Calculated properties

Within LDA, C12H8AuN5O3 in C2, No. 5 (+0.75% biaxial strain in the (001) plane) is found to have a theoretical band gap of 1.11 eV.

Within DD-RSH-CAM, cubic CaO3Si perovskite (-3% uniaxial strain along [001]) is found to have a theoretical band gap of 7.58 eV.

Al2Fe2Ir2NiTi in P-4m2, No. 115 was studied in WC (remark: not the ground state), where its theoretical band gap equals 0.00 eV.

ordered Si0.5Sn0.5 in I-4, No. 82 (+1.6% biaxial strain in the (001) plane, other dimensions held) was studied in evGW@r²SCAN, where its theoretical band gap equals 0.94 eV.